Computed values

orthorhombic Au₂GaAlO₄ (space group Pmma, no. 51) was studied in DD-r2SCANH+SOC, where its computed Eg (direct) equals 1.579 eV.
hexagonal Zn₄InGaO₇ (space group P6₃/mmc, no. 194) was studied in PBEsol+D3(BJ), where its computed Eg (direct) equals 0.985 eV.